Simulation summary

MgLi4 (space group C2/m), under biaxial strain of +1.5% in the (001) plane / DFT-PBEsol / mean atomic volume: 21 Å³/atom
Ni20Nb3B6 (space group Fm-3m) / DFT-PBE / ΔHf: -0.4 eV/atom
SnZn2GeO6 (space group R3) / DFT-PBEsol (remark: doubtful: it includes the strain energy of another functional's geometry) / ΔHf: -1.6 eV/atom
CuBr, 2D slab, lattice fixed to that of CuI / PBEsol+D3 / computed min. direct gap: 1.983 eV
Re2SSe3 (space group P3m1), lattice fixed to that of W2SSe3 / vdW-DF-cx / mean density of states in a window of roughly ±0.2 eV centred on EF: 0.852 states/eV per atom
In2SeS (space group P3m1), at p = 1.5 GPa / PBE+D3(BJ) (remark: without LO-TO splitting) / highest phonon wavenumber at q = 0 (without LO–TO splitting): 283 cm^-1
Cd3SSeTe (space group P3m1) / B3LYP / computed min. direct gap: 1.087 eV
Ge2C3 (space group R3m), under biaxial strain of -2.25% in the (0001) plane / rev-vdW-DF2 / mean atomic volume: 11 Å³/atom
L12 AuAg3 (space group Pm-3m) / AM05 / average electron speed at the Fermi level: 10.77 10⁵ m/s
SnInAg6 (space group Pmm2), under biaxial strain of +1% in the (100) plane / DFT-r2SCAN / maximum distance from Ag to its first-shell neighbors: 3.113 angstrom
VTaN2 (space group P-6), at p = 1.5 GPa / DFT-PBE / mean atomic volume: 10 Å³/atom
CoTe (space group P63/mmc), at 1 GPa / WC / computed band gap: 0.0 eV
WNi (space group P4/mmm), [100]–[001] shear strain: +3.6% / DFT-PBEsol / computed band gap: 0.0 eV
Na2SiO3 (space group Cmc21), under biaxial strain of +1% in the (010) plane / DFT-PBEsol (remark: without LO-TO splitting) / highest phonon wavenumber at q = 0 (without LO–TO splitting): 995 cm^-1
HgMg3Se2Te2 (space group Pmmm) / PET-OMat-S (machine-learned potential) / mean atomic volume: 25 Å³/atom
TiBi2ScO6 (space group R3) / SevenNet-l3i5 (machine-learned potential) / mean atomic volume: 13 Å³/atom